Q: What does r2SCAN + Boltzmann transport with a constant mean free path give for ThMn12-type TiBe12 (r2SCAN structure) (remark: this method missed its lab check; so anisotropic that a polycrystal's value can lie far from the mean)?
A: The ordinary R_H at 295 K (H ∥ a, low-field limit, negative if electron-like) is 1.30 ×10⁻¹⁰ m³/C, the R_H (ordinary, B → 0, B ∥ c, T = 295 K, negative if electron-like) is 6.10 ×10⁻¹⁰ m³/C and the direction-averaged ordinary low-field Hall coefficient R_H at 295 K (negative for electrons) is 2.90 ×10⁻¹⁰ m³/C.

Q: What does GGA-PBEsol give for Er-doped antipolar orthorhombic Pbca HfO2 with 18.8% Er on the cation sites and 4.69% charge-compensating O vacancies on the O sites (stress-free, one quasi-random Hf26Er6O61 cell) (remark: not checked against measurements; a more distorted form of the stress-free antipolar phase is lower)?
A: The smallest of the three pseudocubic lattice parameters is 5.062 Å, the intermediate pseudocubic lattice constant is 5.113 Å and the long-axis lattice parameter of the pseudocubic cell is 5.233 Å.

Q: What does a mean-field microkinetic model on r2SCAN+rVV10//rev-vdW-DF2 (worse than guessing on published processes) give for thermal ALD of PtSi on Si-terminated PtSi(011) (axes b < a < c) from PtF6, then Si2Cl6, then H2 (doses: 10 Pa for 2 s then 100 Pa for 10 s then 100 Pa for 10 s, with 5 s purges) (remark: this model missed its lab check; saturation is unsure, as dense layers rebuild the surface; no growth of PtSi; that may be false, as this functional puts deposition too far uphill; not yet steady)?
A: The net number of Pt atoms deposited per unit area per cycle at 100 °C is 0.013 atoms/nm², the net number of Si atoms deposited per unit area per cycle at 100 °C is 0.00 atoms/nm², the net number of Pt atoms deposited per unit area per cycle at 400 °C is 0.12 atoms/nm² and the net number of Si atoms deposited per unit area per cycle at 400 °C is 0.00 atoms/nm².

Task: estimate the RPBE//rev-vdW-DF2 result for CH3C(CH3)C(CH3)CH3 adsorbed on Ru(10-15) (remark: the same calculation in rev-vdW-DF2 missed its lab check).
Answer: adsorption energy, with more negative values meaning stronger binding -0.36 eV and ΔE_form (ref. CH4(g) and H2(g)) 4.88 eV

Q: What does LAK on r2SCAN geometries give for an O atom (bonded to 2 In and 2 Zn; 2.96 Å from the defect) at interstitial H (charge -1; as a hydroxyl; nearest metals Zn at 2.2 Å, Zn at 2.4 Å, In at 2.6 Å, In at 2.6 Å and In at 2.7 Å) in amorphous In-Zn mixed oxide with a molar In-to-Zn ratio of 1:1 (remark: such values missed their lab check; a learned potential made the glass; metals trap two of the electrons, and in HSE06 such forms are almost never as stable as charge +1; includes a lasting rearrangement of the glass)?
A: The NQCC C_Q for ¹⁷O is 2.17 MHz.

Task: estimate the HSE06 on r2SCAN geometries result for an O atom (neighbours Ga at 1.86 Å (which has 4 O), Zn at 2.11 Å (4 O), Zn at 2.30 Å (5 O), In at 2.39 Å (6 O); 2.46 Å from the defect) at interstitial H (charge 0; as H on metal; nearest metals Zn at 1.7 Å, Ga at 2.0 Å, In at 2.9 Å, In at 3.0 Å and Ga at 3.2 Å) in a-InGaZnO (In:Ga:Zn = 2:1:2) (remark: a learned potential made the glass; the structure isn't a minimum in HSE06; this form is never the stable one in HSE06).
Answer: s-like net spin within the atom's PAW radius 0.005 electrons and n_p↑ − n_p↓ within the atomic PAW sphere 0.149 electrons

Task: estimate the harmonic transition-state theory on rev-vdW-DF2 result for the reaction Ta(CH3)2* + H* → Ta(CH3)* + CH4* on Al-terminated Al3Ta(110) (remark: this method missed its lab check on barriers).
Answer: log10 k_b (s⁻¹ per site, unit coverages) at 300 °C 4.3

Task: estimate the CCSD(T)//ωB97X-D3(BJ) result for the gas-phase dissociative electron attachment e⁻ + BCl2(NMe2) → BCl(NMe2)⁻ + Cl (remark: not checked against measurements).
Answer: thermodynamic threshold (T = 0 K) 4.51 eV